Simulation summary

According to rev-vdW-DF2//r2SCAN+rVV10, the reaction butanal → C4H7O* + H* (by C-H scission) on bare Mo(110) (1.12 nm² cell) (remark: r2SCAN+rVV10 missed its lab check on barriers) has an E_a from the adsorbed state of 0.26 eV and an E_TS relative to the separated reactants of -2.04 eV. At the ωB97M-V//r2SCAN+rVV10 level, the reaction O-H* + WF6 → O-WF5* + HF (first ligand exchange) on hydroxylated α-cristobalite SiO2(101) with 4.9 single silanols per nm² (1.63 nm² simulation cell) (remark: r2SCAN+rVV10 missed its lab check on barriers) shows an activation barrier from the adsorbed state of 0.81 eV, an E_TS relative to separated reactants of 0.46 eV, a reverse activation energy from the adsorbed products of 0.75 eV and a maximum uphill energy along the full pathway through desorption, from any state to any later one of 0.81 eV. According to r2SCAN+rVV10, the reaction SiH3(g) + H* → SiH4(g) (abstraction by a radical) at a surface C atom on 4H-SiC(000-1) surface covered with H atoms (computational cell spanning 0.98 nm^2) (remark: this method missed its lab check on barriers) has an E_a (from the adsorbed state) of 0.53 eV, a TS energy relative to isolated reactants of 0.36 eV, a reverse activation energy relative to the adsorbed products of 0.11 eV and a maximum rise in energy from any state to a later one on the full reaction and desorption profile of 0.57 eV. According to HSE06-D3(BJ)//r2SCAN+rVV10, the reaction CH3* + H* → CH4(g) (recombinative desorption) at neighbouring atoms of two dimers in one row (Si-CH3 and Si-H) on otherwise hydrogen-terminated Si(001) 2x1 surface (2.36 nm² simulation cell) (remark: r2SCAN+rVV10 missed its lab check on barriers; a state with two lone dangling bonds may have a lower, spin-polarized form) has a forward reaction barrier, E_a,fwd of 3.09 eV and a reverse activation energy from the adsorbed products of 1.12 eV. At the HSE06-D3(BJ)//r2SCAN+rVV10 level, the reaction hexyne → C6H10* (in which its C bonds to the surface's O; hexyne = 3-hexyne) on a-MoO3 with 4.1 OH/nm² (Mo native oxide model) (1.46 nm² periodic slab model) (remark: r2SCAN+rVV10 missed its lab check on barriers; one patch of a glass that a learned potential made; the path was followed in a higher electronic state) shows an E_a from the adsorbed state of 1.33 eV and an E_TS relative to the separated reactants of 0.66 eV. According to r2SCAN+rVV10, the reaction O-H* + SiMe2(nBu)(NMe2) → O-SiMe2(nBu)* + HNMe2 (SiMe2(nBu)(NMe2) = butyl(dimethylamino)dimethylsilane) on amorphous HfO2 with 6.7 OH/nm² (1.19 nm² periodic slab model) (remark: this method missed its lab check on barriers; crowded by its periodic images; one patch of a glass that a learned potential made) has an E_a from the adsorbed state of 1.09 eV. According to rev-vdW-DF2//r2SCAN+rVV10, the etch step Cl2(g) → Cl (on its neighbour Ge) + Cl (on the site's own Ge), with the surface's Ge-Ge (the named bond) parted (the first reaction of Cl2 near the Ge-Ge back bond of (*Ge)2GeCl2; once the site has reacted with 1 Cl2) on (2×1)-reconstructed Ge(100) carrying one Cl on every dimer atom (in-plane supercell area: 1.28 nm2) (remark: r2SCAN+rVV10 missed its lab check on barriers; another bond may react more easily; includes the strain of a crowded layer) has an intrinsic activation energy (relative to the adsorbed reactant) of 0.32 eV, a transition state energy with respect to the separated reactants of 0.13 eV, a reverse activation energy of 2.14 eV and an overall energy barrier (largest energy rise from any state to any later state) of 0.32 eV. At the rev-vdW-DF2//r2SCAN+rVV10 level, the reaction Ge2H6(g) → GeH3* + GeH3* (dissociative adsorption) at the two atoms of one dimer (bare Si and bare Si) on Si0.5Ge0.5(001) 2×1 surface with spectator H adatoms away from the reaction site (2.46 nm² simulation cell) (remark: r2SCAN+rVV10 missed its lab check on barriers; a lower path may exist; one random arrangement of the alloy) shows an activation barrier from the adsorbed state of 0.60 eV, an E_TS relative to separated reactants of 0.10 eV, a reverse activation energy of 2.48 eV and an overall activation energy, largest rise from any state to a later one of 0.60 eV.